{"compound": "trigonal InAlAs2", "space_group": "P3m1, No. 156", "method": "GGA-PBEsol", "elastic constant C33 [GPa]": 128.2, "elastic constant C44 [GPa]": 25.49, "Poisson's ratio (Hill average)": 0.288, "Vickers hardness (empirical estimate) [GPa]": 4.712, "longitudinal speed of sound in a polycrystal [km/s]": 4.689, "transverse speed of sound in a polycrystal [km/s]": 2.561}
{"compound": "PTeSbSe2", "system": "2D sheet, lattice parameters set to PTeAsSe2 values", "method": "GGA-PBE", "remark": "doubtful", "ionization potential [eV]": 4.54}
{"compound": "rhombohedral CdSnN2", "space_group": "R3m, No. 160", "method": "PET-OMAD-S (machine-learned potential)", "bulk modulus [GPa]": 116}
{"compound": "CdHgSeTe", "space_group": "P3m1", "method": "Stillinger-Weber (force field)", "remark": "without LO-TO splitting", "top optical phonon [cm⁻¹]": 223}
{"compound": "SbVAs2I2", "space_group": "P-6m2", "method": "PBE+D3(BJ)", "net moment [μB per atom]": 0.16}
{"compound": "tetragonal Fe5Co4Ni", "space_group": "P4/mmm, No. 123", "system": "under biaxial strain of -0.5% in the (001) plane", "method": "GGA-PBEsol", "strain normal to the (001) plane [%]": 0.768}
{"compound": "trigonal CuGaO2", "space_group": "P3m1, No. 156", "method": "GGA-PBE", "density of states within about 0.2 eV of the Fermi level [states/eV per atom]": 0.411, "mean Fermi velocity [10⁵ m/s]": 1.451, "spin polarisation near the Fermi level [%]": -27.06, "largest spin moment on one atom [μB]": 0.146}
{"compound": "Ga7InP8", "space_group": "P3m1", "method": "GGA-PBEsol", "calculated band gap [eV]": 0.84}
{"compound": "trigonal AuCuSn2", "space_group": "P-3m1, No. 164", "system": "under biaxial strain of -0.8% in the (0001) plane", "method": "GGA-PBE", "strain normal to the (0001) plane [%]": 0.567}
{"compound": "orthorhombic Fe3Co6InAl2", "space_group": "Immm, No. 71", "method": "GGA-PBEsol", "density of states within about 0.4 eV of the Fermi level [states/eV per atom]": 0.512, "spin polarisation near the Fermi level [%]": -13.83, "largest spin moment on one atom [μB]": 2.744}
{"compound": "trigonal Ru3Co2Ni", "space_group": "P-3m1, No. 164", "method": "optB86b-vdW", "remark": "doubtful: it includes the strain energy of another functional's geometry", "energy of formation [eV per atom]": 0.27}
{"compound": "monoclinic NbWMo2S8", "space_group": "Cm, No. 8", "system": "uniaxial strain ε = +2.4% along [010]", "method": "PBE+D3(BJ)", "volume [Å³ per atom]": 17.6}